Simulation summary

r2SCAN meta-GGA gives substitutional B at the C site near the interface between SiO2 and the polar faces of 4H-SiC (6.4 Å into the 4H-SiC from interface 1, the Si face, (0001), of 4H-SiC against SiO2) (remark: one site in one model; shallow levels aren't counted) a stable charge state q at EF = EV (4H-SiC) of 0.00 e and a most stable charge state when EF lies at the CBM of 4H-SiC of -1 e.